Calculations on O$_{3}$SnZn (R32, rhombohedral) (initial space group R3) with revPBE (remark: doubtful: it includes the strain energy of another functional's geometry) yield an energy relative to the R32 structure of -0.050 meV/atom.